- sapphire (Al₂O₃), arsenic replacing aluminum (AsAl), net spin 1 μB at charge -1 and 0 μB at charge -2: HISS mass-weighted displacement ΔQ between charge states -1 and -2 2.89 amu^½ Å, peak atomic displacement for the -1/-2 charge-state pair 0.35 angstrom
- C on Si's site near the interface of SiO2 on 4H-SiC(1-100), 2.7 Å into the amorphous SiO2 from interface 1, at a site bonded to 4 O: HSE06 (remark: one site in one model; one charge is only metastable; this method missed its lab check; includes rebonding) mass-weighted displacement ΔQ between charge states 0 and -2 15.8 amu^½ Å
- HfZrO4 in Pc, Sr on Hf's site, net spin 1 μB at charge -1 and 0 μB at charge -2: HSE06 (remark: one charge is never the lowest (negative U)) mass-weighted displacement ΔQ between charge states -1 and -2 3.23 amu^½ Å, peak atomic displacement for the -1/-2 charge-state pair 0.28 angstrom
- monoclinic ZrO₂ in P2₁/c, No. 14, strontium replacing zirconium (SrZr), net spin 1 μB at charge +1 and 0 μB at charge 0: r2SCAN (remark: the same atoms are lower as another defect) mass-weighted displacement ΔQ between charge states +1 and 0 3.10 amu^½ Å, peak atomic displacement for the +1/0 charge-state pair 0.35 angstrom
- wurtzite AlN, technetium replacing aluminum (TcAl), net spin 4 μB at charge 0 and 5 μB at charge -1, in a metastable form at charge 0: DD-r2SCAN mass-weighted displacement ΔQ between charge states 0 and -1 1.99 amu^½ Å, peak atomic displacement for the 0/-1 charge-state pair 0.27 angstrom
- rutile SnO₂, cadmium replacing tin (CdSn), net spin 3 μB at charge +1 and 2 μB at charge 0, in a metastable form at charge 0: HSE06 mass-weighted displacement ΔQ between charge states +1 and 0 1.25 amu^½ Å, peak atomic displacement for the +1/0 charge-state pair 0.07 angstrom
- sinoite (Si₂N₂O), copper replacing silicon (CuSi), net spin 1 μB at charge -2 and 0 μB at charge -3: DD-r2SCAN mass-weighted displacement ΔQ between charge states -2 and -3 1.82 amu^½ Å, peak atomic displacement for the -2/-3 charge-state pair 0.21 angstrom
- bixbyite Y₂O₃, germanium replacing yttrium (GeY), on the Y site with 6 O neighbours at a mean 2.28 Å, net spin 1 μB at charge -2 and 0 μB at charge -3: HSE06 mass-weighted displacement ΔQ between charge states -2 and -3 2.13 amu^½ Å, peak atomic displacement for the -2/-3 charge-state pair 0.12 angstrom
- wurtzite GaN in P63mc, Al on Ga's site next to Li on Ga's site, net spin 2 μB at charge 0 and 1 μB at charge -1: DD-r2SCAN mass-weighted displacement ΔQ between charge states 0 and -1 1.80 amu^½ Å, peak atomic displacement for the 0/-1 charge-state pair 0.17 angstrom
- diamond-cubic Ge in Fd3̄m, No. 227, substitutional aluminum dopant adjacent to a substitutional gallium dopant (AlGe–GaGe), net spin 1 μB at charge -1 and 0 μB at charge -2: HSE06 (remark: the pair isn't bound at some charges) mass-weighted displacement ΔQ between charge states -1 and -2 1.99 amu^½ Å, peak atomic displacement for the -1/-2 charge-state pair 0.11 angstrom
- hexagonal GeO₂, yttrium replacing germanium (YGe), net spin 2 μB at charge +1 and 1 μB at charge 0: r2SCAN (remark: it has rearranged away from the named sites; the same atoms are lower as another defect; the spin is unsure) mass-weighted displacement ΔQ between charge states +1 and 0 7.88 amu^½ Å, peak atomic displacement for the +1/0 charge-state pair 0.52 angstrom
- B4 ZnO, tellurium replacing oxygen (TeO), net spin 0 μB at charge +2 and 1 μB at charge +1: HISS mass-weighted displacement ΔQ between charge states +2 and +1 7.98 amu^½ Å, peak atomic displacement for the +2/+1 charge-state pair 0.87 angstrom
- cubic diamond (C), substitutional vanadium dopant, net spin 1 μB at charge 0 and 2 μB at charge -1: HISS mass-weighted displacement ΔQ between charge states 0 and -1 0.24 amu^½ Å, peak atomic displacement for the 0/-1 charge-state pair 0.02 angstrom
- h-BN, aluminum replacing boron (AlB), net spin 1 μB at charge -1 and 0 μB at charge -2: HISS (remark: one charge is never the lowest (negative U)) mass-weighted displacement ΔQ between charge states -1 and -2 2.01 amu^½ Å, peak atomic displacement for the -1/-2 charge-state pair 0.20 angstrom
- β-Ga₂O₃, phosphorus replacing oxygen (PO), on the O site with 3 Ga neighbours at a mean 1.91 Å, net spin 1 μB at charge +2 and 0 μB at charge +1, in a metastable form at charge +1: DD-r2SCAN (remark: one charge is never the lowest (negative U)) mass-weighted displacement ΔQ between charge states +2 and +1 3.16 amu^½ Å, peak atomic displacement for the +2/+1 charge-state pair 0.20 angstrom
- hafnon (HfSiO₄), boron replacing silicon (BSi), net spin 2 μB at charge +1 and 1 μB at charge 0: HSE06 (remark: the same atoms are lower as another defect) mass-weighted displacement ΔQ between charge states +1 and 0 3.09 amu^½ Å, peak atomic displacement for the +1/0 charge-state pair 0.19 angstrom
- 4H-SiC, boron replacing carbon adjacent to a silicon vacancy (BC–VSi), on the hexagonal site of Si and the quasi-cubic site of C, net spin 1 μB at charge 0 and 2 μB at charge -1, in a metastable form at charge 0: HISS (remark: the same atoms are lower as another defect; may be a broken-symmetry spin state) mass-weighted displacement ΔQ between charge states 0 and -1 0.92 amu^½ Å, peak atomic displacement for the 0/-1 charge-state pair 0.17 angstrom
- diamond cubic Si in Fd-3m, Al on Si's site next to interstitial Cr, net spin 4 μB at charge +1 and 5 μB at charge 0: DD-r2SCAN mass-weighted displacement ΔQ between charge states +1 and 0 0.99 amu^½ Å, peak atomic displacement for the +1/0 charge-state pair 0.06 angstrom
- beta-Si3N4 in P63/m, Si on N's site next to interstitial H, on the N site with 3 Si neighbours at a mean 1.74 Å, net spin 1 μB at charge +1 and 0 μB at charge 0: HSE06 (remark: one charge is never the lowest (negative U)) mass-weighted displacement ΔQ between charge states +1 and 0 2.56 amu^½ Å, peak atomic displacement for the +1/0 charge-state pair 0.36 angstrom
- monoclinic HfO₂, aluminum replacing hafnium adjacent to aluminum replacing hafnium (AlHf–AlHf), net spin 1 μB at charge -1 and 0 μB at charge -2, in a metastable form at charge -1: r2SCAN (remark: one charge is never the lowest (negative U)) mass-weighted displacement ΔQ between charge states -1 and -2 2.55 amu^½ Å, peak atomic displacement for the -1/-2 charge-state pair 0.21 angstrom
- zinc blende GaP, gallium vacancy (VGa), net spin 2 μB at charge -1 and 1 μB at charge -2: HISS mass-weighted displacement ΔQ between charge states -1 and -2 2.96 amu^½ Å, peak atomic displacement for the -1/-2 charge-state pair 0.29 angstrom
- c-In₂O₃, magnesium replacing indium adjacent to an oxygen vacancy (MgIn–VO), on the In site with 6 O neighbours at a mean 2.19 Å, net spin 1 μB at charge +2 and 0 μB at charge +1, in a metastable form at charge +1: DD-r2SCAN mass-weighted displacement ΔQ between charge states +2 and +1 3.08 amu^½ Å, peak atomic displacement for the +2/+1 charge-state pair 0.30 angstrom
- periclase (MgO), manganese replacing magnesium (MnMg), net spin 4 μB at charge +1 and 5 μB at charge 0: DD-r2SCAN mass-weighted displacement ΔQ between charge states +1 and 0 1.67 amu^½ Å, peak atomic displacement for the +1/0 charge-state pair 0.19 angstrom
- monoclinic InGaZnO₄ in P2/m, No. 10, fluorine replacing oxygen adjacent to the fluorine interstitial (F_O–Fᵢ), with its cations ordered, on the O site with 2 Ga + 2 Zn neighbours at a mean 1.99 Å, net spin 1 μB at charge +1 and 0 μB at charge 0: DD-r2SCAN mass-weighted displacement ΔQ between charge states +1 and 0 4.03 amu^½ Å, peak atomic displacement for the +1/0 charge-state pair 0.42 angstrom